DFT results

When V_Pt^0 (site 2 of 4) in NbPt9Zn2 intermetallic (space group P4/mmm) (24-atom supercell, elemental reference states) is calculated with PBEsol, the defect formation enthalpy ΔH_f is 1.47 eV.

When V_Cu^0 (next to 2 Cu, 4 Pt and 6 Zn) in Pt2Cu3Zn3 intermetallic (space group Pmmm) (32-atom simulation cell) is calculated with r2SCAN+SOC, the mean density of states in a window of roughly ±0.4 eV centred on E_F is 0.285 states/eV per atom.

We ran SCAN on Te_S in cubic ZnS (1 out of 16) (remark: doubtful: it includes the strain energy of another functional's geometry) and found that its ΔE_sub is 1.45 eV.

We ran PBEsol on MnNi2Zn intermetallic (space group I4/mmm) and found that its mean density of states in a window of roughly ±0.2 eV centred on E_F is 0.488 states/eV per atom, its mean magnitude of the group velocity on the Fermi surface is 4.434 10⁵ m/s, its spin polarisation in the vicinity of the Fermi level is 6.22 %, its G_VRH is 72.04 GPa, its VRH Young's modulus is 189.9 GPa and its elastic modulus C11 is 244.8 GPa.

When Sb_Se (site 2 of 4) in 6R-TaSe2 (1 out of 16) is calculated with rVV10, the ΔE_sub is 2.02 eV.

We ran SevenNet-0 (machine-learned potential) on Ta4Al2CN (space group P-3m1) and found that its bulk modulus B_0 is 214 GPa.

When a (110) slab of Ag3Cu intermetallic (space group P4/mmm) (slab thickness = 8.0 Å) is calculated with WC (remark: doubtful), the mean density of states in a window of roughly ±0.2 eV centred on E_F is 0.362 states/eV per atom.

We ran HSE06 on a neutral O vacancy (next to 1 Mn) in Y2MnAsO8 (space group I-4m2) (36-atom cell) and found that its computed largest energy gap near the Fermi level is 2.302 eV, its computed E_gap (HOMO-LUMO) is 2.302 eV, its total spin moment m_s of the cell is 8 Bohr magnetons and its maximum atom-resolved spin moment is 3.139 Bohr magnetons.

We ran PBEsol on Co_Ni (site 3 of 3) in platinum nickel oxide PtNi3O6 (space group R3) (1 out of 12) and found that its ΔE_sub is -0.37 eV.

When the (11-20) surface of SrAuAs (space group P-6m2) (8.8 Å film) is calculated with r2SCAN (remark: doubtful: the gap is so narrow that the bands may be crossed or inverted), the computed minimum direct energy gap is 0.075 eV.

We ran PBEsol on Ti9InGa2N3 (space group P-3m1) and found that its mean density of states in a window of roughly ±0.4 eV centred on E_F is 1.069 states/eV per atom.

When Bi substituting for As in Cu3AsS4 (space group Pmn21) (1 in 4) is calculated with LDA (remark: doubtful: it includes the strain energy of another functional's geometry), the ΔE_sub is 0.65 eV.

When Sn5SSe4 (100) (space group I4/mmm) (slab thickness = 8.4 Å) is calculated with LDA (remark: doubtful: it includes the strain energy of another functional's geometry), the specific surface energy is 0.38 J/m^2.

When Cu_W in WRh3 intermetallic (space group P6_3/mmc) (1 out of 6) is calculated with HISS, the mean density of states in a window of roughly ±0.4 eV centred on E_F is 0.519 states/eV per atom.

We ran r2SCAN on MnCo3Ru2 intermetallic (space group Amm2) and found that its mean density of states in a window of roughly ±0.4 eV centred on E_F is 1.210 states/eV per atom.

We ran r2SCAN+rVV10 on a neutral Mn vacancy (next to 2 Al, 6 Mn and 6 V) in V5Mn6Al (space group Immm) (24-atom cell) (remark: doubtful) and found that its mean density of states in a window of roughly ±0.4 eV centred on E_F is 0.539 states/eV per atom, its spin polarisation in the vicinity of the Fermi level is -5.16 %, its total spin moment m_s of the cell is 6.852 Bohr magnetons and its maximum atom-resolved spin moment is 2.898 Bohr magnetons.